{"compound": "ZrFe₄Al₈", "space_group": "#139", "system": "(310) slab", "method": "DFT (r2SCAN)", "specific surface energy [J/m^2]": 2.0}
{"compound": "GdHg₅", "space_group": "#189", "system": "(21-30) slab", "method": "DFT (r2SCAN)", "specific surface energy [J/m^2]": 0.5}
{"compound": "GaAlSe3", "space_group": "Cc", "system": "Cr on Al's site", "method": "the study of a defect in HSE06 (with r²SCAN+rVV10's lattice and size correction)", "E_C − E_D (HSE06) [eV]": 2.38, "acceptor transition level of the defect above the valence band maximum (HSE06) [eV]": 1.00, "deepest defect energy level above the VBM or below the CBM, whichever is closer (DFT-HSE06) [eV]": 1.00}
{"compound": "HfTaAl₆", "space_group": "#123", "system": "(111) slab", "method": "DFT-PBEsol", "specific surface energy [J/m^2]": 1.9}
{"compound": "Pt3Ge", "space_group": "I4/mcm", "system": "(101) surface", "method": "BEEF-vdW, on RPBE's structures", "adsorption energy ΔE_O calculated with the BEEF-vdW functional [eV]": 1.26, "BEEF-vdW-computed energy of adsorption for CO [eV]": -1.53, "ΔΔE_ads(O − CO) from DFT with BEEF-vdW [eV]": 2.79}
{"compound": "CsTbS2", "space_group": "P63/mmc", "method": "DFT (r2SCAN)", "depth of the in-gap state of the self-trapped hole [eV]": 0.68, "self-trapping energy of the hole polaron [eV]": 0.08}
{"compound": "FeIn(BO3)2", "space_group": "R-3", "system": "gap: HSE06, wavelength: 589, thickness: 500", "method": "r²SCAN+U with independent particles and HSE06's gap, at long wavelengths", "index of refraction n(λ → ∞) at the independent-particle level": 1.90, "long-wavelength birefringence in the independent-particle approximation": 0.088}
{"compound": "MnI₂ (manganese(II) iodide)", "space_group": "#164", "method": "r²SCAN+rVV10", "V/N [Å^3/atom]": 34}
{"compound": "Bi₇AlTi₁₆O₄₄", "space_group": "#1", "method": "r²SCANh", "formation enthalpy [eV atom⁻¹]": -2.8}
{"compound": "Ti2P5O16", "space_group": "P2/c", "method": "DFT (r2SCAN)", "calculated electronic band gap [eV]": 0.1}
{"compound": "PbSi₇", "space_group": "#215", "method": "DFT (r2SCAN)", "density [g/cm³]": 3.79, "energy relative to the most stable decomposition products [meV/atom]": 170, "cohesive energy [eV atom⁻¹]": 4.27, "DOS at E_F [per eV per atom]": 0.02}
{"compound": "Ca₅ZnO₆", "space_group": "#12", "method": "hybrid DFT (HSE06)", "calculated E_g^dir [eV]": 5.13, "density [g/cm³]": 3.82, "energy relative to the most stable decomposition products [meV/atom]": 60}
{"compound": "hP12-tungsten diboride", "system": "(20-25) slab", "method": "DFT (r2SCAN)", "specific surface energy [J/m^2]": 2.5}
{"compound": "La₈Sn₅Bi", "space_group": "#82", "system": "(001) slab", "method": "r²SCAN+rVV10", "specific surface energy [J/m^2]": 1.1}
{"compound": "β-calcium metaphosphate", "system": "neutral vacancy on the O sublattice, O-rich", "method": "DFT (r2SCAN)", "formation energy E_f [eV]": 4.0}
{"compound": "cubic spinel zinc gallate", "method": "the study of doping limits (r²SCAN, against HSE06's band edges)", "Fermi-level limit for hole doping, measured upward from the top of the valence band [eV]": 2.05}